Simulation summary

* quartz (SiO2) (space group P3221), defect pair of an O monovacancy and an interstitial H atom, μ_tot(q = +1) = 0 μB, μ_tot(q = 0) = 1 μB: HISS + one-dimensional multiphonon theory with HSE06 coupling (remark: one charge is never the lowest (negative U); one vibration describes it poorly; from an extrapolated curve; such values missed their lab check badly, and real capture can be far faster) direct multiphonon capture cross-section at 300 K (electron capture at charge +1) 1.1e-14 cm²
* wurtzite GaN, defect pair of a substitutional As impurity at the N site and a substitutional F impurity at the N site, overall spin moment 0 μB when the defect charge is +2, 1 μB when it is +1, metastable arrangement when it is +2: DD-r2SCAN + one-dimensional multiphonon theory with HSE06 coupling (remark: one charge is never the lowest (negative U); one vibration describes it poorly; from an extrapolated curve; near or past the s-wave limit, so it only shows fast capture; such values missed their lab check badly, and real capture can be far faster) direct multiphonon capture cross-section at 300 K (electron capture at charge +2) 2.5e-12 cm²
* zinc-blende InP (space group F-43m), Ni on In's site, net spin 3 μB at charge 0 and 2 μB at charge -1: r2SCAN + one-dimensional multiphonon theory with HSE06 coupling (remark: other routes probably dominate; such values missed their lab check badly, and real capture can be far faster) direct multiphonon capture cross-section at 300 K (hole capture at charge -1) 3.6e-16 cm²
* β-Si3N4 (space group P63/m), Ti on Si's site next to a vacancy of N, on the N site with 3 Si neighbours at a mean 1.74 Å, net spin 0 μB at charge -1 and 1 μB at charge -2, in a metastable form at charge -1: HSE06 + one-dimensional multiphonon theory (remark: other routes probably dominate; such values missed their lab check badly, and real capture can be far faster) direct multiphonon capture cross-section at 300 K (electron capture at charge -1) 1.1e-22 cm², direct multiphonon capture cross-section at 150 K (electron capture at charge -1) 1e-23 cm², direct multiphonon capture cross-section at 450 K (electron capture at charge -1) 5.2e-22 cm², direct multiphonon capture coefficient at 300 K (electron capture at charge -1) 1.5e-15 cm³/s, activation energy of the capture cross-section near 300 K (electron capture at charge -1) 0.09 eV
* B4 ZnO, defect pair of a substitutional Ag impurity at the Zn site and a Zn monovacancy, μ_tot(q = 0) = 1 μB, μ_tot(q = -1) = 0 μB: HISS + one-dimensional multiphonon theory with HSE06 coupling (remark: a lower electronic state was found; from an extrapolated curve; such values missed their lab check badly, and real capture can be far faster) direct multiphonon capture cross-section at 300 K (hole capture at charge -1) 1e-14 cm²
* alpha-Al2O3 (space group R-3c), Te on O's site, net spin 0 μB at charge +2 and 1 μB at charge +1: r2SCAN + one-dimensional multiphonon theory with HSE06 coupling (remark: such values missed their lab check badly, and real capture can be far faster) direct multiphonon capture cross-section at 300 K (hole capture at charge +1) 2.8e-23 cm²
* monoclinic ZrO2 (space group P21/c), interstitial C, net spin 0 μB at charge 0 and 1 μB at charge -1, in a metastable form at charge 0: r2SCAN + one-dimensional multiphonon theory with HSE06 coupling (remark: one charge is never the lowest (negative U); such values missed their lab check badly, and real capture can be far faster) direct multiphonon capture cross-section at 300 K (electron capture at charge 0) 1.3e-14 cm²
* Si2N2O (space group Cmc21), Sb on Si's site, net spin 0 μB at charge -1 and 1 μB at charge -2: r2SCAN + one-dimensional multiphonon theory with HSE06 coupling (remark: one charge is never the lowest (negative U); the same atoms are lower as another defect; depends on where the coupling is taken; such values missed their lab check badly, and real capture can be far faster) direct multiphonon capture cross-section at 300 K (electron capture at charge -1) 2.2e-22 cm²
* m-HfO2, defect pair of a substitutional C impurity at the O site and a substitutional Sn impurity at the Hf site, 3-coordinate O site, mean O–Hf bond length 2.08 Å, spin-only moments 0 μB (charge +2) and 1 μB (charge +1), charge +2 in a higher-lying local minimum: HSE06 + one-dimensional multiphonon theory (remark: a lower electronic state was found; one charge is never the lowest (negative U); the host also self-traps holes; depends on where the coupling is taken; such values missed their lab check badly, and real capture can be far faster) direct multiphonon capture cross-section at 300 K (hole capture at charge +1) 8.5e-24 cm², direct multiphonon capture cross-section at 450 K (hole capture at charge +1) 6.9e-23 cm², direct multiphonon capture coefficient at 300 K (hole capture at charge +1) 5.6e-17 cm³/s, activation energy of the capture cross-section near 300 K (hole capture at charge +1) 0.13 eV
* 4H-SiC (space group P63mc), defect pair of a substitutional Sc impurity at the Si site and a C monovacancy, hk pair with h on the C sublattice and k on the Si sublattice, net magnetic moment 0 μB when the charge is -1 and 1 μB when it is -2: DD-r2SCAN + one-dimensional multiphonon theory with HSE06 coupling (remark: the spin is unsure; a lower electronic state was found; such values missed their lab check badly, and real capture can be far faster) direct multiphonon capture cross-section at 300 K (electron capture at charge -1) 2.9e-18 cm²
* antiferrodistortive SrTiO3, substitutional Ni impurity at the Ti site, μ_tot(q = -1) = 1 μB, μ_tot(q = -2) = 2 μB: HISS + one-dimensional multiphonon theory with HSE06 coupling (remark: one charge is never the lowest (negative U); a lower electronic state was found; depends on the cell's size; may include a distortion of the host itself; depends on where the coupling is taken; such values missed their lab check badly, and real capture can be far faster) direct multiphonon capture cross-section at 300 K (electron capture at charge -1) 2e-19 cm²
* rutile (TiO2), substitutional Os impurity at the Ti site, μ_tot(q = -1) = 1 μB, μ_tot(q = -2) = 0 μB: DD-r2SCAN + one-dimensional multiphonon theory with HSE06 coupling (remark: the spin is unsure; depends on the cell's size; other routes probably dominate; such values missed their lab check badly, and real capture can be far faster) direct multiphonon capture cross-section at 300 K (electron capture at charge -1) 1.2e-17 cm²
* HfZrO4 (space group Pc), Sc on Hf's site next to a vacancy of O, on the O site with 2 Hf + 2 Zr neighbours at a mean 2.19 Å, net spin 1 μB at charge -2 and 0 μB at charge -3, in a metastable form at charge -3: HSE06 + one-dimensional multiphonon theory (remark: the pair isn't bound at some charges; such values missed their lab check badly, and real capture can be far faster) direct multiphonon capture cross-section at 300 K (electron capture at charge -2) 3.7e-20 cm², direct multiphonon capture cross-section at 150 K (electron capture at charge -2) 4.6e-22 cm², direct multiphonon capture cross-section at 450 K (electron capture at charge -2) 3.2e-19 cm², direct multiphonon capture coefficient at 300 K (electron capture at charge -2) 3.2e-13 cm³/s, activation energy of the capture cross-section near 300 K (electron capture at charge -2) 0.15 eV
* InGaZnO4 (space group P2/m), defect pair of a Ga-on-Zn antisite defect and an O self-interstitial, ordered-cation model, N↑ − N↓ equivalent to 1 μB at q = 0 and 0 μB at q = -1: r2SCAN + one-dimensional multiphonon theory with HSE06 coupling (remark: one charge is never the lowest (negative U); from an extrapolated curve; other routes probably dominate; such values missed their lab check badly, and real capture can be far faster) direct multiphonon capture cross-section at 300 K (hole capture at charge -1) 4.1e-15 cm²
* zinc-blende GaAs, substitutional Ag impurity at the Ga site, μ_tot(q = -1) = 1 μB, μ_tot(q = -2) = 0 μB: DD-r2SCAN + one-dimensional multiphonon theory with HSE06 coupling (remark: from an extrapolated curve; other routes probably dominate; such values missed their lab check badly, and real capture can be far faster) direct multiphonon capture cross-section at 300 K (hole capture at charge -2) 6.9e-22 cm²
* monoclinic Ga2O3, substitutional Se impurity at the O site, on O bonded to 3 Ga at 1.91 Å on average, magnetization 1 μB per cell at charge +3 and 0 μB per cell at charge +2: HSE06 + one-dimensional multiphonon theory (remark: one charge is never the lowest (negative U); the host also self-traps holes; the repulsion is overstated; such values missed their lab check badly, and real capture can be far faster) direct multiphonon capture cross-section at 300 K (hole capture at charge +2) 8.2e-24 cm², direct multiphonon capture cross-section at 450 K (hole capture at charge +2) 1.3e-22 cm², direct multiphonon capture coefficient at 300 K (hole capture at charge +2) 5e-17 cm³/s, activation energy of the capture cross-section near 300 K (hole capture at charge +2) 0.19 eV
* cubic Y2O3, substitutional Bi impurity at the Y site, 6-coordinate Y site, mean Y–O bond length 2.28 Å, spin-only moments 1 μB (charge -1) and 0 μB (charge -2), charge -2 in a higher-lying local minimum: HSE06 + one-dimensional multiphonon theory (remark: one charge is never the lowest (negative U); such values missed their lab check badly, and real capture can be far faster) direct multiphonon capture cross-section at 300 K (electron capture at charge -1) 3.5e-17 cm², direct multiphonon capture cross-section at 150 K (electron capture at charge -1) 1.1e-17 cm², direct multiphonon capture cross-section at 450 K (electron capture at charge -1) 5.4e-17 cm², direct multiphonon capture coefficient at 300 K (electron capture at charge -1) 5.6e-10 cm³/s, activation energy of the capture cross-section near 300 K (electron capture at charge -1) 0.03 eV
* bixbyite In2O3 (space group Ia-3), defect pair of an In monovacancy and an interstitial F atom, on In bonded to 6 O at 2.19 Å on average, magnetization 2 μB per cell at charge 0 and 1 μB per cell at charge -1: r2SCAN + one-dimensional multiphonon theory with HSE06 coupling (remark: the same atoms are lower as another defect; one charge is never the lowest (negative U); other routes probably dominate; such values missed their lab check badly, and real capture can be far faster) direct multiphonon capture cross-section at 300 K (electron capture at charge 0) 8.9e-20 cm²
* wurtzite AlN, defect pair of a substitutional O impurity at the N site and an interstitial H atom, μ_tot(q = +1) = 1 μB, μ_tot(q = 0) = 0 μB: HSE06 + one-dimensional multiphonon theory (remark: one charge is never the lowest (negative U); other routes probably dominate; such values missed their lab check badly, and real capture can be far faster) direct multiphonon capture cross-section at 300 K (electron capture at charge +1) 2.7e-21 cm², direct multiphonon capture cross-section at 150 K (electron capture at charge +1) 1.3e-21 cm², direct multiphonon capture cross-section at 450 K (electron capture at charge +1) 1.4e-20 cm², direct multiphonon capture coefficient at 300 K (electron capture at charge +1) 5.7e-14 cm³/s, activation energy of the capture cross-section near 300 K (electron capture at charge +1) 0.07 eV
* HfSiO4 (space group I41/amd), Mn on Hf's site, net spin 3 μB at charge 0 and 4 μB at charge -1: HISS + one-dimensional multiphonon theory with HSE06 coupling (remark: from an extrapolated curve; other routes probably dominate; such values missed their lab check badly, and real capture can be far faster) direct multiphonon capture cross-section at 300 K (hole capture at charge -1) 5.4e-19 cm²
* Si-I, defect pair of As on a lattice site and an interstitial N atom, μ_tot(q = +2) = 0 μB, μ_tot(q = +1) = 1 μB: HSE06 + one-dimensional multiphonon theory (remark: one charge is never the lowest (negative U); the pair isn't bound at some charges; such values missed their lab check badly, and real capture can be far faster) direct multiphonon capture cross-section at 300 K (hole capture at charge +1) 9.1e-17 cm², direct multiphonon capture cross-section at 150 K (hole capture at charge +1) 3.7e-17 cm², direct multiphonon capture cross-section at 450 K (hole capture at charge +1) 1.2e-16 cm², direct multiphonon capture coefficient at 300 K (hole capture at charge +1) 1.4e-09 cm³/s, activation energy of the capture cross-section near 300 K (hole capture at charge +1) 0.02 eV
* zinc-blende ZnS, S-on-Zn antisite defect, μ_tot(q = +2) = 0 μB, μ_tot(q = +1) = 1 μB: DD-r2SCAN + one-dimensional multiphonon theory with HSE06 coupling (remark: the spin is unsure; a lower electronic state was found; depends on where the coupling is taken; such values missed their lab check badly, and real capture can be far faster) direct multiphonon capture cross-section at 300 K (hole capture at charge +1) 3.4e-16 cm²
* MgO (space group Fm-3m), substitutional Ag impurity at the Mg site, μ_tot(q = +1) = 2 μB, μ_tot(q = 0) = 1 μB: r2SCAN + one-dimensional multiphonon theory with HSE06 coupling (remark: from an extrapolated curve; other routes probably dominate; depends on where the coupling is taken; such values missed their lab check badly, and real capture can be far faster) direct multiphonon capture cross-section at 300 K (hole capture at charge 0) 6.2e-19 cm²
* A-La2O3, substitutional Co impurity at the La site, μ_tot(q = 0) = 4 μB, μ_tot(q = -1) = 3 μB: HSE06 + one-dimensional multiphonon theory (remark: the host also self-traps holes; from an extrapolated curve; other routes probably dominate; such values missed their lab check badly, and real capture can be far faster) direct multiphonon capture cross-section at 300 K (hole capture at charge -1) 5.3e-17 cm², direct multiphonon capture cross-section at 150 K (hole capture at charge -1) 3.6e-17 cm², direct multiphonon capture cross-section at 450 K (hole capture at charge -1) 8e-17 cm², direct multiphonon capture coefficient at 300 K (hole capture at charge -1) 4.1e-10 cm³/s, activation energy of the capture cross-section near 300 K (hole capture at charge -1) 0.03 eV
* zinc-blende GaP (space group F-43m), Ag on Ga's site, net spin 2 μB at charge 0 and 1 μB at charge -1: HSE06 + one-dimensional multiphonon theory (remark: the spin is unsure; from an extrapolated curve; other routes probably dominate; such values missed their lab check badly, and real capture can be far faster) direct multiphonon capture cross-section at 300 K (hole capture at charge -1) 4.4e-16 cm², direct multiphonon capture cross-section at 150 K (hole capture at charge -1) 7.7e-17 cm², direct multiphonon capture cross-section at 450 K (hole capture at charge -1) 1.5e-15 cm², direct multiphonon capture coefficient at 300 K (hole capture at charge -1) 6.3e-09 cm³/s, activation energy of the capture cross-section near 300 K (hole capture at charge -1) 0.08 eV
* rutile SnO2, substitutional Ru impurity at the Sn site, μ_tot(q = +1) = 3 μB, μ_tot(q = 0) = 2 μB: HSE06 + one-dimensional multiphonon theory (remark: other routes probably dominate; depends on where the coupling is taken; such values missed their lab check badly, and real capture can be far faster) direct multiphonon capture cross-section at 300 K (hole capture at charge 0) 3.8e-19 cm², direct multiphonon capture cross-section at 150 K (hole capture at charge 0) 2.9e-19 cm², direct multiphonon capture cross-section at 450 K (hole capture at charge 0) 6e-19 cm², direct multiphonon capture coefficient at 300 K (hole capture at charge 0) 3.8e-12 cm³/s, activation energy of the capture cross-section near 300 K (hole capture at charge 0) 0.02 eV
* diamond-cubic Ge, defect pair of B on a lattice site and N on a lattice site, μ_tot(q = -2) = 2 μB, μ_tot(q = -3) = 1 μB: HISS + one-dimensional multiphonon theory with HSE06 coupling (remark: one charge is never the lowest (negative U); the spin is unsure; it has rearranged away from the named sites; the pair isn't bound at some charges; from an extrapolated curve; other routes probably dominate; depends on where the coupling is taken; such values missed their lab check badly, and real capture can be far faster) direct multiphonon capture cross-section at 300 K (hole capture at charge -3) 8.7e-21 cm²